{"compound": "low-density amorphous InGaZnO₄ (5.53 g/cm³)", "system": "O atom (of those within 4 Å) whose 1s level changes most at an O vacancy holding one H (charge +1)", "method": "LAK on r2SCAN geometries", "remark": "such values missed their lab check; a learned potential made the glass; some sites aren't minima in HSE06; some sites include a lasting rearrangement of the glass", "average absolute ¹⁷O quadrupole coupling constant C_Q for 24 sites [MHz]": 3.61, "minimum magnitude of the ¹⁷O quadrupolar coupling constant C_Q over 24 sites [MHz]": 1.06, "maximum magnitude of the ¹⁷O quadrupolar coupling constant C_Q over 24 sites [MHz]": 6.29, "standard deviation (1σ) of the magnitude of the ¹⁷O quadrupolar coupling constant C_Q over 24 sites [MHz]": 1.25, "site-averaged magnitude of C_Q for ¹⁷O coordinated to 3 In and 1 Zn (4 sites) [MHz]": 2.95, "size of the quadrupole coupling C_Q of ¹⁷O (mean over the 5 sites where it's bonded to 1 In, 1 Ga and 1 Zn) [MHz]": 4.53}
{"compound": "amorphous In-Ga-Zn oxide (In:Ga:Zn = 10:1:1)", "system": "O atom (of those within 4 Å) whose 1s level changes most at an O vacancy holding two H (charge 0)", "method": "HSE06 on r2SCAN geometries", "remark": "such values missed their lab check; a learned potential made the glass", "average absolute ¹⁷O quadrupole coupling constant C_Q for 4 sites [MHz]": 3.65, "minimum magnitude of the ¹⁷O quadrupolar coupling constant C_Q over 4 sites [MHz]": 2.05, "maximum magnitude of the ¹⁷O quadrupolar coupling constant C_Q over 4 sites [MHz]": 6.52, "standard deviation (1σ) of the magnitude of the ¹⁷O quadrupolar coupling constant C_Q over 4 sites [MHz]": 2.10}